1. cobalt segregated at the Mo(110)∥N-terminated wz-AlN(0001̄) coincidence interface, most energetically favourable site, 1 impurity atom per 0.84 nm², cell matching 6:5, misorientation 19.5°, strain on AlN 1.4%/-0.6%: r2SCAN (remark: an idealized interface, with no sites tried inside the AlN) shortest Co-N distance from the solute 2.54 Å, shortest Co-Mo distance from the solute 2.57 Å, shortest Co-Al distance from the solute 2.75 Å, Bader charge of the Co solute -0.05 e, Hirshfeld magnetic moment of the Co solute 1.82 μB, Voronoi volume of the Co solute 14.8 Å³